Calculated properties

HgZn$_4$SeTe$_4$ [Cm, no. 8] by mBEEF (remark: doubtful: it includes the strain energy of another functional's geometry) -> formation enthalpy -0.49 eV/atom
CaMgIn$_2$Al [I-4m2, no. 119] by optB88-vdW -> formation enthalpy -0.27 eV/atom